Simulation summary

- polar orthorhombic (Pca2_1) HfO2, La on 6.25% of cation sites, Y on 6.25% of cation sites, compensating O vacancies on 3.12% of O sites, 0 GPa, Hf28La2Y2O62 quasirandom supercell, single configuration: DFT-LDA (remark: not checked against measurements) isotropic aggregate bulk modulus, (KV + KR)/2 225 GPa, GH 86 GPa
- cassiterite (tin dioxide), point defect Au_Sn, charge state +1, free-carrier scattering neglected, defect concentration 1 × 10²⁰ cm⁻³, directionally averaged: HSE06 (partly with r2SCAN force constants) + T-matrix and Boltzmann transport (remark: the same calculation in r2SCAN missed its lab check on dopants that give free carriers; the defect's scattering is probably a little low) lattice thermal conductivity at room temperature with a boundary scattering length of 20 nm 11.1 W/mK, lattice thermal conductivity at room temperature with a boundary scattering length of 100 nm 20.5 W/mK, lattice thermal conductivity at room temperature with a boundary scattering length of 1000 nm 32.1 W/mK